Simulation summary

AgCuGeF6 [P-31c] was studied in r²SCAN, where its absorption of a small sphere in water (400 to 700 nm) equals 1.7 μm²/μm³ and its absorption of a small sphere in water (700 to 1350 nm) equals 1.4 μm²/μm³. BiY2 [P4/nmm] was studied in r²SCAN+rVV10, where its absorption of a small sphere in water (400 to 700 nm) equals 13 μm²/μm³ and its absorption of a small sphere in water (700 to 1350 nm) equals 7.9 μm²/μm³. Bi3PdSr2 [Pmm2] was studied in r²SCAN+rVV10, where its absorption of a small sphere in water (400 to 700 nm) equals 14 μm²/μm³ and its absorption of a small sphere in water (700 to 1350 nm) equals 7.9 μm²/μm³. Within r²SCAN+rVV10, La5SSb4 [I4/m] is found to have an absorption of a small sphere in water (400 to 700 nm) of 12 μm²/μm³ and an absorption of a small sphere in water (700 to 1350 nm) of 3.5 μm²/μm³.